Calculated properties

TiSiC2 [P3m1] was studied in r2SCANh, where its calculated band gap equals 1.89 eV.